Computed values

formula, system, method, result
gaseous ScCl2(NCO), name: dichloro(isocyanato)scandium, ωB97X-D3(BJ), Hirshfeld charge on Sc 0.79 e; Hirshfeld net atomic charge on each chlorine -0.24 e; Hirshfeld charge on the isocyanato ligand -0.31 e
gaseous ScCl2(NEtMe), name: dichloro(ethylmethylamido)scandium, ωB97X-D3(BJ), Hirshfeld charge on Sc 0.67 e; Hirshfeld net atomic charge on each chlorine -0.28 e; Hirshfeld charge of the ethylmethylamido group -0.11 e